A Re atom occupying an Al lattice site (Re_Al) in niobium trialuminide (I4/mmm) (lowest-energy inequivalent site, rich limits bounded by the elemental phases or spontaneous vacancy formation, competing compounds not considered) was studied in PBEsol on r2SCAN geometries (remark: not checked against measurements), where its defect formation energy of dissolved Re, Nb-rich chemical potentials, bulk Re reference equals 1.56 eV and its defect formation energy of dissolved Re, Al-rich chemical potentials, bulk Re reference equals 2.13 eV.

interstitial K in amorphous W4N (relaxed from the largest voids, site-averaged) was studied in r²SCAN (remark: not checked against measurements; a learned potential made the glass), where its heat of solution relative to bulk K equals 4.26 eV.

Within r2SCAN+rVV10, one N2 molecule in borosilicate glass with four B to 15 Si (modelled as Si30B8O72) (at one cell's lowest site, centred 3.22 Å from the nearest atom of the undisturbed glass, closest contact N to O 3.06 Å) (remark: not checked against measurements; the glass is a bond-switching model) is found to have an E_sol (vs. free gas, < 0 if bound) of -0.30 eV and a zero-point vibrational energy (ZPVE) correction to the solution energy of 0.02 eV.

Within RPBE on rescaled r2SCAN geometries, N bound to the Al vacancy in Al3Ni2 (P-3m1) (most stable inequivalent Al site, 4 Al neighbours around N, a single Ni moved off its own site onto an Al site, including the vacancy formation energy, gaseous N2 as N source, Al removed to elemental Al) (remark: not checked against measurements) is found to have a solution energy E_sol excluding zero-point energy of 2.98 eV and an energy of dissolution (r2SCAN ZPVE included) of 3.00 eV.

One N2 molecule in amorphous InGaZnO4 (at one cell's lowest site, centred 1.2 Å from the nearest atom of the undisturbed glass, closest contact N to O 2.57 Å) was studied in PBE0-D3(BJ) on r2SCAN+rVV10 geometries (remark: not checked against measurements; a learned potential made the glass; bonds of the glass change), where its E_sol (vs. free gas, < 0 if bound) equals 1.37 eV.

The F interstitial (F_i) in nickel disilicide (Fm-3m) (F absorbed from F2 gas into its preferred site, coordinated to 8 Si and 6 Ni) was studied in r2SCAN+rVV10 on rescaled r2SCAN geometries (remark: not checked against measurements), where its solution energy E_sol excluding zero-point energy equals -0.43 eV and its energy of dissolution (r2SCAN ZPVE included) equals -0.42 eV.

Within RPBE on r2SCAN geometries, a Ca atom occupying an Al lattice site (Ca_Al) in AlTa2C (P63/mmc) (remark: not checked against measurements) is found to have a Ca impurity formation energy, referenced to bulk Ca and bulk Al of 2.68 eV.

Pt on Al's site in RhAl (Pm-3m) (rich limits set by the pure elements or spontaneous vacancies, ignoring other compounds) was studied in PBEsol on r2SCAN geometries (remark: not checked against measurements), where its defect formation energy of dissolved Pt, Rh-rich chemical potentials, bulk Pt reference equals 0.04 eV and its defect formation energy of dissolved Pt, Al-rich chemical potentials, bulk Pt reference equals 1.98 eV.